Simulation summary

| compound | system | theory | remark | Gibbs energy barrier at 25 °C (largest rise from the reactants or any minimum reached first) [kJ/mol] | log10 of the Eyring rate per bond in s⁻¹ (25 °C, 1 mol/L of preassociated etchant) |
|---|---|---|---|---|---|
| the aqueous oxidation of the Si-Sb bond of SiH2(OH)-SbH2 (a cluster model of antimony-doped silicon) by H2O2 with F⁻ | 3 further explicit waters, etchant at 1 mol/L, its parts already together, multistep oxidation | r2SCAN-D4/SMD//B3LYP-D4 | this method missed its lab check | 56.6 | 2.9 |
| breaking of the Ge-Si bond in a cluster model of SiGe, Ge(SiH3)3-SiH3, by HF with H3O⁺ participation in the aqueous phase | direct mechanism with no adduct intermediate, 3 additional explicit waters, preformed etchant complex at 1 mol/L | ωB97M-V/SMD//B3LYP-D4 | this method missed its lab check; a lower path may exist; ωB97M-V's barriers for Ge and SiGe are far above those from measured etch rates | 198.6 | -22.0 |